As measured, CuO (C2/c) has a density of 6.5 g/cm³ (tenorite, mineral specific gravity).
Task: estimate the r²SCAN+U+rVV10 result for monoclinic CuO (C2/c).
Answer: density 6.41 g/cm³ and energy above competing phases 5 meV/atom

Q: What does r2SCAN give for Ag7 Cu1 Ga7 Mn1 O8 S8 (P1, no. 1)?
A: The largest atomic moment is 3.50 μB, the magnetisation is 0.00 T and the lead of parallel spins over the best other order is -1 meV per magnetic atom.

Task: estimate the r²SCAN+rVV10 result for Cs1 S6 Se2 Ta1 W3 (P6_3/mmc, no. 194).
Answer: density 6.19 g/cm³, energy above competing phases -24 meV/atom and cohesive energy 5.53 eV/atom

Experiment gives Se2 Si1 (phase not stated) a band gap of 2.4 eV.
Q: What does HSE06+D3 give for Se2 Si1 (P-4m2, no. 115)?
A: The calculated band gap is 1.61 eV.